DFT results

formula  symmetry  system  method  approximate percentage of the projected density of states at E<sub>F</sub> on Ir atoms [%]  approximate percentage of the projected density of states at E<sub>F</sub> on Sn atoms [%]
Ir  Fm-3m, no. 225  random substitution of iridium by tin, concentration of 12.0 per 100 host sites  r2SCAN on PBEsol geometries  98  2